Q: What does PBEsol give for Mn2Fe3Ge3 (R-3m) (remark: doubtful)?
A: The DOS near EF (about ±0.4 eV) is 0.750 states/eV per atom, the near-EF spin polarization is 29.93 %, the largest atomic spin magnetic moment is 2.448 μ_B, the MCA energy (positive for easy-axis anisotropy) is 0.019 meV/atom, the magnetocrystalline anisotropy energy density (positive for an easy axis) is 0.271 MJ/m³ and the mL (most magnetic element) is 0.013 μ_B.

Q: What does SG4 give for a substitutional lanthanum impurity at the barium site in BaAg6P2 (P4/mmm) (1 in 4)?
A: The DOS near EF (about ±0.4 eV) is 0.327 states/eV per atom.

Task: estimate the r2SCAN+SOC result for a neutral P-on-W antisite in WP2 (C2/m) (36-atom cell) (remark: doubtful: the average over energy may be far from the value at the Fermi level itself, and can even change the other way).
Answer: DOS near EF (about ±0.4 eV) 0.277 states/eV per atom

Task: estimate the GAM result for a neutral Bi vacancy (6-fold site) in Bi4As3 (R-3m) (28-atom cell).
Answer: DOS near EF (about ±0.4 eV) 0.509 states/eV per atom

Q: What does PBEsol give for a neutral vacancy on the platinum sublattice (site 1 of 4) in FePt9Cu2 (P4/mmm) (48-atom cell) (remark: not the ground state)?
A: The DOS near EF (about ±0.4 eV) is 0.901 states/eV per atom, the near-EF spin polarization is -10.41 % and the largest atomic spin magnetic moment is 3.192 μ_B.

Task: estimate the HSE12+SOC result for a substitutional phosphorus impurity at the silicon site in Zr2TaSiC4 (P3m1) (1 in 4).
Answer: DOS near EF (about ±0.4 eV) 0.260 states/eV per atom

Q: What does r2SCAN give for a substitutional hafnium impurity at the ytterbium site in YbH2O2Cl (P2_1/m) (25% Hf) (remark: doubtful)?
A: The DOS near EF (about ±0.4 eV) is 1.790 states/eV per atom.

Task: estimate the LDA result for a substitutional tin impurity at the vanadium site in TiVMo2N4 (P3m1) (1 in 4) (remark: doubtful: the cells may differ in a second way, such as a distortion that only some of them made, so their differences needn't come from the stated change).
Answer: DOS near EF (about ±0.4 eV) 0.449 states/eV per atom

Q: What does PBEsol give for a substitutional gold impurity at the aluminum site in A15 triniobium aluminide (Pm-3n) (1 in 8)?
A: The DOS near EF (about ±0.4 eV) is 1.188 states/eV per atom.

Task: estimate the PBEsol result for a neutral vacancy on the boron sublattice in LaRh2PtB (P4/mmm) (30-atom cell).
Answer: DOS near EF (about ±0.4 eV) 0.525 states/eV per atom

Task: estimate the HSE03 result for LaCoPdSb2 (Cmme).
Answer: DOS near EF (about ±0.4 eV) 0.350 states/eV per atom

Q: What does LDA give for neutral interstitial zinc in Ba3Mg2Zn (P4/mmm) (24-atom cell)?
A: The DOS near EF (about ±0.4 eV) is 0.817 states/eV per atom.

Task: estimate the optPBE-vdW result for a substitutional scandium impurity at the hafnium site in MgHfFe4 (F-43m) (1 in 4).
Answer: DOS near EF (about ±0.4 eV) 0.965 states/eV per atom, near-EF spin polarization -6.53 %, net spin magnetization integrated over the cell 24.07 μ_B and largest atomic spin magnetic moment 1.673 μ_B

Q: What does r2SCAN give for a neutral Ni vacancy (site 1 of 4) in MgNi9Ge2 (P4/mmm) (48-atom cell)?
A: The DOS near EF (about ±0.4 eV) is 0.687 states/eV per atom, the near-EF spin polarization is -40.36 % and the largest atomic spin magnetic moment is 0.572 μ_B.

Task: estimate the rev-vdW-DF2 result for a substitutional arsenic impurity at the selenium site (site 4 of 7) in ordered Hf0.4Zr0.6Se1.4Te0.6 (P1) (1 in 14).
Answer: DOS near EF (about ±0.4 eV) 0.191 states/eV per atom

Q: What does optB88-vdW give for a substitutional tin impurity at the aluminum site (site 2 of 7) in WAl4 (Cm) (1 in 24)?
A: The DOS near EF (about ±0.4 eV) is 0.275 states/eV per atom.

Task: estimate the vdW-DF-cx result for Hf4S3Se3Te2 (P1).
Answer: DOS near EF (about ±0.4 eV) 0.181 states/eV per atom

Task: estimate the r2SCAN+rVV10 result for CrCo2Zn2 (I4/mmm).
Answer: DOS near EF (about ±0.4 eV) 0.673 states/eV per atom

Task: estimate the r2SCAN+D3(BJ)+SOC result for a neutral vacancy on the indium sublattice in LaInAl (Pnma) (24-atom cell).
Answer: DOS near EF (about ±0.4 eV) 0.663 states/eV per atom

Task: estimate the r2SCAN result for Pt2CuZn (I4/mmm).
Answer: DOS near EF (about ±0.4 eV) 0.385 states/eV per atom

Q: What does HSE06 give for Hf2CN (R3m)?
A: The DOS near EF (about ±0.4 eV) is 0.266 states/eV per atom.

Q: What does MS-PBEl give for a substitutional cadmium impurity at the gallium site in HfMn4Ga (F-43m) (1 in 4) (remark: doubtful: the result may owe much to the strain of another method's geometry)?
A: The DOS near EF (about ±0.4 eV) is 1.162 states/eV per atom, the near-EF spin polarization is -14.30 %, the net spin magnetization integrated over the cell is 34.38 μ_B and the largest atomic spin magnetic moment is 2.386 μ_B.

Q: What does optPBE-vdW give for neutral ruthenium on the copper site (4-fold site) in RuCu2O5 (C2/m) (32-atom cell)?
A: The DOS near EF (about ±0.4 eV) is 0.627 states/eV per atom.

Task: estimate the rVV10 result for a substitutional silicon impurity at the aluminum site (next to 3 Al, 3 Co, 3 Cu and 2 Ir) in IrCo2Cu2Al5 (C2/m) (1 in 15).
Answer: DOS near EF (about ±0.4 eV) 0.442 states/eV per atom